r2SCAN meta-GGA gives Mn₃Tm₂Si₅ (P4/mnc) a distance between the nearest manganese and silicon atoms of 2.37 angstrom and a distance between the nearest thulium and silicon atoms of 2.75 angstrom.
r2SCAN+U predicts that UNa₃F₇ (Cm) has a distance between the nearest uranium and fluorine atoms of 2.21 angstrom and a distance between the nearest sodium and fluorine atoms of 2.24 angstrom.